formula	space group	case	method	remark	result
monoclinic ScTaO4	C2/c, No. 15	on the lattice of YTaO4	DFT-PBEsol	-	average distance from each atom to its closest neighbor 1.979 Å; mean Sc-site bond distance (CN = 8) 2.348 Å
rhombohedral LuNiFeO4	R3m, No. 160	-3% biaxial strain in the (0001) plane, other dimensions held	DFT-PBE	-	average distance from each atom to its closest neighbor 1.938 Å; shortest center-to-vertex distance in the Fe coordination polyhedron 1.872 Å; maximum distance from Fe to its first-shell neighbors 1.915 Å
cubic GeSiO4	F-43m, No. 216	on the lattice of SnSiO4	DFT-PBE	-	average distance from each atom to its closest neighbor 1.726 Å; mean Ge-site bond distance (CN = 4) 1.838 Å
ZrMoC2	P4/mmm	+1.5% biaxial strain in the (001) plane, other dimensions held	DFT-r2SCAN	-	average distance from each atom to its closest neighbor 2.245 Å; shortest center-to-vertex distance in the C coordination polyhedron 2.245 Å; maximum distance from C to its first-shell neighbors 2.305 Å
hexagonal HfCo6Ge6	P6/mmm, No. 191	+2% uniaxial strain along [11-20], other dimensions held	DFT-PBEsol	-	average distance from each atom to its closest neighbor 2.428 Å; shortest center-to-vertex distance in the Ge coordination polyhedron 2.394 Å; maximum distance from Ge to its first-shell neighbors 2.632 Å
cubic MnFeCoSn	F-43m, No. 216	on the lattice of MnFeCoGa	DFT-PBEsol	-	average distance from each atom to its closest neighbor 2.445 Å; mean Sn-site bond distance (CN = 8) 2.445 Å
tetragonal Y2Ga3N5	I4/mmm, No. 139	on the lattice of Y2Sc3N5	DFT-PBEsol	-	average distance from each atom to its closest neighbor 2.112 Å; mean Ga-site bond distance (CN = 6) 2.250 Å
TaMo2	I4/mmm	on the lattice of WMo2	DFT-PBE	-	average distance from each atom to its closest neighbor 2.726 Å; mean Ta-site bond distance (CN = 8) 2.766 Å
hexagonal HfTi3	P-6m2, No. 187	on the lattice of HfZr3	DFT-PBEsol	-	average distance from each atom to its closest neighbor 3.085 Å; mean Ti-site bond distance (CN = 12) 3.145 Å
Sb3Se2S	P-3m1	on the lattice of Bi3Se2S	DFT-PBEsol	-	average distance from each atom to its closest neighbor 2.962 Å; mean Sb-site bond distance (CN = 6) 2.995 Å
monoclinic Ga2S3	Cc	-	DFT-PBE	doubtful	average distance from each atom to its closest neighbor 2.291 Å
tetragonal MnFePtPd	P4mm, No. 99	on the lattice of MnFePtNi	DFT-PBE	-	average distance from each atom to its closest neighbor 2.584 Å; mean Pd-site bond distance (CN = 14) 2.768 Å